When H_i in amorphous InGaZnO₄ generated with a cooling rate of 270 K/ps (independent structural model 7 with 168 atoms) is calculated with HSE06 (remark: a learned potential made the glass; not checked against measurements; the RPA puts such levels lower in energy), the (+1/-1) CTL below the CBM (minimum-energy site for each charge, hydridic H only at -1) is -0.87 eV and the defect level +1/-1 below E_C (positive = below the CBM), with each charge state at its minimum-energy site is -0.71 eV. When free-standing h-BN monolayer with an Mo adatom is calculated with HSE06 (remark: the conduction band edge is a weakly bound state; such values missed their lab check), the donor ionization energy (+/0) is 4.18 eV. We ran HSE06 on the F dopant at the O site of amorphous In-Zn-O with cation ratio In:Zn = 2:1 (site: O, original first shell: 3 In at 2.11/2.14/2.16 Å + 1 Zn at 2.39 Å) (remark: a learned potential made the glass; not checked against measurements; one site in one model; includes a lasting rearrangement of the glass) and found that its E_CBM - E(+/-) is -1.08 eV. When the F_O defect in a-In-Ga-Zn-O with a cation ratio of In:Ga:Zn = 1:3:2 (host O site with Ga/Zn/Ga/Zn neighbours originally at 1.84/1.98/2.01/2.16 Å) is calculated with HISS (remark: a learned potential made the glass; not checked against measurements; one site in one model), the E_CBM - E(+/-) is -0.27 eV. When oxygen vacancy in amorphous indium–gallium–zinc oxide (In:Ga:Zn atomic ratio 1:2:1) (site-averaged, N = 4, O-site neighbors: 1 In, 2 Ga, 1 Zn) is calculated with HSE06 (remark: a learned potential made the glass; not checked against measurements; the RPA puts such levels lower in energy), the E_CBM - E(2+/0) is -0.18 eV, the E_C − ε(+2/0) after any downhill hop in each charge state is -0.38 eV and the E_CBM − E(+2/0) with both charge states at the same site is 0.34 eV. When the N_O defect in a-In-Ga-Zn-O with a cation ratio of In:Ga:Zn = 1:1:2 (oxygen position formerly bound to one gallium (1.88 Å) and three zinc atoms (2.02, 2.07, 2.08 Å)) is calculated with HSE06 (remark: a learned potential made the glass; not checked against measurements, and a related check on crystals missed; the RPA puts such levels lower in energy; one site in one model; may include the glass's own relaxation; includes a lasting rearrangement of the glass), the E_CBM - E(+/-) is 1.59 eV. When the F_O defect in a-In-Ga-Zn-O with a cation ratio of In:Ga:Zn = 2:2:1 (site: O, original bonds: O–Ga 1.88 Å, O–Ga 1.93 Å, O–In 2.13 Å) is calculated with DD-PBE0 (remark: a learned potential made the glass; not checked against measurements; one site in one model), the E_CBM - E(+/-) is -0.22 eV. When one N atom replacing one O atom in a-Ga₂O₃ (O site, first-shell Ga at 1.86, 1.94, 2.05 and 2.08 Å in the undefected cell) is calculated with HSE06 (relaxed in HSE06) (remark: a learned potential made the glass; not checked against measurements, and a related check on crystals missed; one site in one model), the donor ionization energy (+/0) is 1.12 eV, the E_CBM - E(0/-) is 1.67 eV, the E(+/-) - E_VBM is 2.25 eV, the E(+/0) - E_VBM is 2.52 eV and the acceptor ionization energy (0/-) is 1.97 eV. We ran HISS on N on O's site in amorphous In-Ga-Zn oxide (In:Ga:Zn = 2:3:1) (at an O site originally bonded to Ga at 1.88 Å, Ga at 2.02 Å, Zn at 2.12 Å, In at 2.22 Å) (remark: a learned potential made the glass; not checked against measurements, and a related check on crystals missed; one site in one model) and found that its E_CBM - E(+/-) is 1.76 eV and its E(+/-) - E_VBM is 1.89 eV. When the Cl_O defect in a-In-Ga-Zn-O with a cation ratio of In:Ga:Zn = 2:1:2 (site average) is calculated with HISS (remark: a learned potential made the glass; not checked against measurements; some of its traps are shallow in r2SCAN, and may ionise in a larger cell), the E_CBM - E(+/-) is -0.63 eV. We ran HSE06 (relaxed in HSE06) on O interstitial in 2:1:3 (In:Ga:Zn) amorphous In-Ga-Zn oxide (site average) (remark: a learned potential made the glass; not checked against measurements, and a related check on crystals missed; the RPA puts such levels lower in energy) and found that its E_CBM - E(0/2-) is 0.78 eV. We ran HISS on the N dopant at the O site of amorphous In-Ga-O with cation ratio In:Ga = 1:1 (O site with Ga–O = 1.83 Å and In–O = 2.09, 2.10 Å before defect formation) (remark: a learned potential made the glass; not checked against measurements, and a related check on crystals missed; a single hole may be bound too weakly; one site in one model; includes a lasting rearrangement of the glass) and found that its donor ionization energy (+/0) is 2.75 eV and its E(+/0) - E_VBM is 0.75 eV. When the F dopant at the O site of amorphous In-Zn-O with cation ratio In:Zn = 1:1 (site: O, original bonds: O–Zn 1.87 Å, O–Zn 1.95 Å, O–In 2.03 Å) is calculated with HISS (remark: a learned potential made the glass; not checked against measurements; one site in one model), the E_CBM - E(+/-) is -0.17 eV. We ran HSE06 (relaxed in HSE06) on a molecule of O₂ occupying an interstice in an amorphous oxide of In and Zn in the atomic ratio 1:2 (at a site beside a void where it rests at charge 0 as a triplet O2 molecule, with O bonded to no metal, and O bonded to Zn at 2.34 Å, Zn at 2.44 Å) (remark: a learned potential made the glass; not checked against measurements, and a related check on crystals missed; one site in one model; includes a lasting rearrangement of the glass) and found that its E_CBM - E(0/2-) is 0.46 eV and its E_CBM - E(0/-) is 0.66 eV. When the F dopant at the O site of amorphous In-Ga-O with cation ratio In:Ga = 1:5 (mean over 8 sites with 3 Ga around the replaced O) is calculated with HSE06 (remark: a learned potential made the glass; not checked against measurements; some of its traps are shallow in r2SCAN, and may ionise in a larger cell), the E_CBM - E(+/-) is -0.38 eV. When an interstitial O2 molecule in amorphous In-Ga-Zn oxide (In:Ga:Zn = 3:1:2) (at a site beside a void where it rests at charge 0 as a triplet O2 molecule, with O bonded to Zn at 2.45 Å, and O bonded to no metal) is calculated with HISS (remark: a learned potential made the glass; not checked against measurements, and a related check on crystals missed; one site in one model; includes a lasting rearrangement of the glass), the E_CBM - E(0/-) is 0.56 eV and the E_CBM - E(-/2-) is 1.03 eV. When an interstitial O2 molecule in amorphous Ga-Zn oxide (Ga:Zn = 1:5) (mean over sites beside voids) is calculated with r2SCAN (remark: a learned potential made the glass; not checked against measurements, and a related check on crystals missed), the E_CBM - E(0/2-) is 0.54 eV, the E_CBM - E(0/-) is 0.62 eV and the E_CBM - E(-/2-) is 0.44 eV. We ran DD-PBE0 on V_O in amorphous Ga-Zn-O (Ga:Zn = 2:1 at. ratio) (independent structural model 3 with 168 atoms) (remark: a learned potential made the glass; not checked against measurements) and found that its defect level +2/0 below E_C (positive = below the CBM), with each charge state at its minimum-energy site is 0.61 eV. We ran HISS on O interstitial in 3:2:1 (In:Ga:Zn) amorphous In-Ga-Zn oxide (at a site where it rests at charge 0 as a peroxide ion, with O bonded to In at 2.13 Å, and O bonded to In at 2.26 Å, In at 2.36 Å, In at 2.37 Å) (remark: a learned potential made the glass; not checked against measurements, and a related check on crystals missed; a single hole may be bound too weakly; one site in one model) and found that its E_CBM - E(0/-) is 0.14 eV, its E_CBM - E(-/2-) is 1.95 eV, its acceptor ionization energy (0/-) is 3.17 eV and its E(-/2-) - E_VBM is 1.36 eV. When interstitial O in amorphous In-Zn oxide (In:Zn = 1:3) (at a site where it rests at charge 0 as a peroxide ion, with O bonded to Zn at 2.12 Å, In at 2.16 Å, and O bonded to Zn at 1.99 Å, Zn at 2.04 Å, Zn at 2.13 Å) is calculated with HSE06 (remark: a learned potential made the glass; not checked against measurements, and a related check on crystals missed; the RPA puts such levels lower in energy; one site in one model), the E_CBM - E(0/2-) is 0.65 eV. When interstitial H in amorphous In-Ga-Zn oxide (In:Ga:Zn = 5:1:3) (mean over samples) is calculated with DD-PBE0 (remark: a learned potential made the glass; not checked against measurements; some of its traps are shallow in r2SCAN, and may ionise in a larger cell), the defect level +1/-1 below E_C (positive = below the CBM), with each charge state at its minimum-energy site is -0.63 eV. When one N atom replacing one O atom in a-In₂O₃ (O site, first-shell In at 2.09, 2.14, 2.21 and 2.27 Å in the undefected cell) is calculated with r2SCAN (remark: a learned potential made the glass; not checked against measurements, and a related check on crystals missed; a single hole may be bound too weakly; one site in one model), the donor ionization energy (+/0) is -0.01 eV, the E_CBM - E(0/-) is 0.36 eV, the E(+/0) - E_VBM is 1.06 eV and the acceptor ionization energy (0/-) is 0.69 eV. When H interstitial in 1:3:6 (In:Ga:Zn) amorphous In-Ga-Zn oxide (independent structural model 7 with 154 atoms) is calculated with DD-PBE0 (remark: a learned potential made the glass; not checked against measurements), the (+1/-1) CTL below the CBM (minimum-energy site for each charge, hydridic H only at -1) is 0.11 eV and the defect level +1/-1 below E_C (positive = below the CBM), with each charge state at its minimum-energy site is 0.20 eV. We ran HISS on an interstitial O₂ in amorphous InGaZnO_x (In:Ga:Zn = 3:1:1) (mean over sites beside voids) (remark: a learned potential made the glass; not checked against measurements, and a related check on crystals missed) and found that its E_CBM - E(0/2-) is 0.62 eV, its E_CBM - E(0/-) is 0.79 eV and its E_CBM - E(-/2-) is 0.46 eV.